[DFT-r2SCAN] InPdEu in No. 189, 151Eu Mössbauer parameters: isomer shift against EuF3 (Eu) = -6.6 mm/s, quadrupole coupling (Eu) = 5.63 mm/s, field gradient Vzz (Eu) = 4.48 ×10²¹ V/m²
[r2SCAN+rVV10] EuCaPBr in No. 160, 151Eu Mössbauer parameters: isomer shift against EuF3 (Eu) = -10.2 mm/s, quadrupole coupling (Eu) = 7.65 mm/s, field gradient Vzz (Eu) = 6.09 ×10²¹ V/m², field gradient's asymmetry (Eu) = 0.00
[DFT-r2SCAN] FrEuMo2O8 in P-3m1, 151Eu Mössbauer spectrum: isomer shift against EuF3 (Eu) = 2.2 mm/s
[DFT-r2SCAN] NbEu2CaO6 in No. 14, 151Eu Mössbauer parameters: isomer shift against EuF3 (Eu) = -5.8 mm/s
[r2SCAN+rVV10] EuFr2Cl4 in No. 139, 151Eu Mössbauer parameters: isomer shift against EuF3 (Eu) = -13.0 mm/s, quadrupole coupling (Eu) = -1.90 mm/s, field gradient Vzz (Eu) = -1.51 ×10²¹ V/m², field gradient's asymmetry (Eu) = 0.00
[DFT-r2SCAN] EuLi2GeSe2S2 in No. 5, 151Eu Mössbauer parameters: isomer shift against EuF3 (Eu) = -13.4 mm/s, quadrupole coupling (Eu) = -3.69 mm/s, field gradient Vzz (Eu) = -2.93 ×10²¹ V/m², field gradient's asymmetry (Eu) = 0.57
[DFT-r2SCAN] Eu2O2Te in I4/mmm, 151Eu Mössbauer spectrum: isomer shift against EuF3 (Eu) = -1.4 mm/s
[r2SCAN+rVV10] Al2EuCl8 in No. 13, 151Eu Mössbauer parameters: isomer shift against EuF3 (Eu) = -14.9 mm/s, quadrupole coupling (Eu) = -2.95 mm/s, field gradient Vzz (Eu) = -2.34 ×10²¹ V/m², field gradient's asymmetry (Eu) = 0.62
[DFT-r2SCAN] EuPdCd in Pnma, 151Eu Mössbauer spectrum: isomer shift against EuF3 (Eu) = -6.6 mm/s, quadrupole coupling (Eu) = 7.47 mm/s, field gradient Vzz (Eu) = 5.94 ×10²¹ V/m², field gradient's asymmetry (Eu) = 0.44
[DFT-r2SCAN] Pd3EuS4 in No. 223, 151Eu Mössbauer parameters: isomer shift against EuF3 (Eu) = -6.9 mm/s, quadrupole coupling (Eu) = 0.00 mm/s
[r2SCAN+rVV10] MnEuFrSe3 in No. 63, 151Eu Mössbauer parameters: isomer shift against EuF3 (Eu) = -5.0 mm/s, quadrupole coupling (Eu) = 5.99 mm/s, field gradient Vzz (Eu) = 4.76 ×10²¹ V/m², field gradient's asymmetry (Eu) = 0.06
[DFT-r2SCAN] V2EuBa2O8 in No. 166, 151Eu Mössbauer parameters: isomer shift against EuF3 (Eu) = -14.0 mm/s, quadrupole coupling (Eu) = -29.10 mm/s, field gradient Vzz (Eu) = -23.2 ×10²¹ V/m², field gradient's asymmetry (Eu) = 0.00
[DFT-r2SCAN] Na10EuSn12 in I-43m, 151Eu Mössbauer spectrum: isomer shift against EuF3 (Eu) = -10.1 mm/s, quadrupole coupling (Eu) = 0.00 mm/s
[DFT-r2SCAN] EuFe2As2 in I4/mmm, 151Eu Mössbauer spectrum: isomer shift against EuF3 (Eu) = -11.5 mm/s, quadrupole coupling (Eu) = 3.97 mm/s, field gradient Vzz (Eu) = 3.16 ×10²¹ V/m², field gradient's asymmetry (Eu) = 0.58
[r2SCAN+rVV10] EuGeBr4 in No. 5, 151Eu Mössbauer parameters: isomer shift against EuF3 (Eu) = -13.4 mm/s, quadrupole coupling (Eu) = 7.68 mm/s, field gradient Vzz (Eu) = 6.11 ×10²¹ V/m², field gradient's asymmetry (Eu) = 0.17
[r2SCAN+rVV10] K4EuGe2Se6 in C2, 151Eu Mössbauer spectrum: isomer shift against EuF3 (Eu) = -12.1 mm/s, quadrupole coupling (Eu) = -3.74 mm/s, field gradient Vzz (Eu) = -2.98 ×10²¹ V/m², field gradient's asymmetry (Eu) = 0.17
[DFT-r2SCAN] Ga9Ir3Eu2 in No. 63, 151Eu Mössbauer parameters: isomer shift against EuF3 (Eu) = -8.0 mm/s, quadrupole coupling (Eu) = -3.44 mm/s, field gradient Vzz (Eu) = -2.74 ×10²¹ V/m², field gradient's asymmetry (Eu) = 0.22
[DFT-r2SCAN] ThEu2H8 in No. 71, 151Eu Mössbauer parameters: isomer shift against EuF3 (Eu) = -9.5 mm/s, quadrupole coupling (Eu) = 5.62 mm/s, field gradient Vzz (Eu) = 4.48 ×10²¹ V/m², field gradient's asymmetry (Eu) = 0.19
[DFT-r2SCAN] EuRbO2 in No. 166, 151Eu Mössbauer parameters: isomer shift against EuF3 (Eu) = 1.3 mm/s
[r2SCAN+rVV10] EuCeLiSe3 in No. 63, 151Eu Mössbauer parameters: isomer shift against EuF3 (Eu) = -12.6 mm/s, quadrupole coupling (Eu) = -10.05 mm/s, field gradient Vzz (Eu) = -8.00 ×10²¹ V/m², field gradient's asymmetry (Eu) = 0.52
[DFT-r2SCAN] ZnEuSbF in No. 129, 151Eu Mössbauer parameters: isomer shift against EuF3 (Eu) = -13.5 mm/s, quadrupole coupling (Eu) = 8.93 mm/s, field gradient Vzz (Eu) = 7.10 ×10²¹ V/m², field gradient's asymmetry (Eu) = 0.01
[DFT-r2SCAN] Eu2(C2O4)(HPO3)2·4H2O in No. 2, 151Eu Mössbauer parameters: isomer shift against EuF3 (Eu) = 1.4 mm/s
[r2SCAN+rVV10] Rb2LiEuBr6 in Fm-3m, 151Eu Mössbauer spectrum: isomer shift against EuF3 (Eu) = -1.0 mm/s
[r2SCAN+rVV10] EuAl2Te4 in P4/nbm, 151Eu Mössbauer spectrum: isomer shift against EuF3 (Eu) = -14.0 mm/s, quadrupole coupling (Eu) = 5.13 mm/s, field gradient Vzz (Eu) = 4.08 ×10²¹ V/m², field gradient's asymmetry (Eu) = 0.00
[DFT-r2SCAN] Ni2EuP2 in No. 139, 151Eu Mössbauer parameters: isomer shift against EuF3 (Eu) = -6.8 mm/s, quadrupole coupling (Eu) = -2.21 mm/s, field gradient Vzz (Eu) = -1.76 ×10²¹ V/m², field gradient's asymmetry (Eu) = 0.00
[r2SCAN+rVV10] Eu2CaAsBr3 in No. 123, 151Eu Mössbauer parameters: isomer shift against EuF3 (Eu) = -11.9 mm/s, quadrupole coupling (Eu) = -22.00 mm/s, field gradient Vzz (Eu) = -17.5 ×10²¹ V/m², field gradient's asymmetry (Eu) = 0.08
[DFT-r2SCAN] Pd3Eu in No. 221, 151Eu Mössbauer parameters: isomer shift against EuF3 (Eu) = -0.6 mm/s
[r2SCAN+rVV10] Bi2EuCaRb2 in No. 115, 151Eu Mössbauer parameters: isomer shift against EuF3 (Eu) = -9.6 mm/s, quadrupole coupling (Eu) = 6.48 mm/s, field gradient Vzz (Eu) = 5.15 ×10²¹ V/m², field gradient's asymmetry (Eu) = 0.00
[DFT-r2SCAN] skutterudite Ru4EuSb12, 151Eu Mössbauer parameters: isomer shift against EuF3 (Eu) = -12.3 mm/s, quadrupole coupling (Eu) = 0.00 mm/s
[DFT-r2SCAN] EuCs3F7 in No. 8, 151Eu Mössbauer parameters: isomer shift against EuF3 (Eu) = 9.5 mm/s
[DFT-r2SCAN] Bi2EuO4I in No. 123, 151Eu Mössbauer parameters: isomer shift against EuF3 (Eu) = 1.3 mm/s
[DFT-r2SCAN] NiEuSi2 in No. 63, 151Eu Mössbauer parameters: isomer shift against EuF3 (Eu) = -6.4 mm/s, quadrupole coupling (Eu) = 8.04 mm/s, field gradient Vzz (Eu) = 6.40 ×10²¹ V/m², field gradient's asymmetry (Eu) = 0.20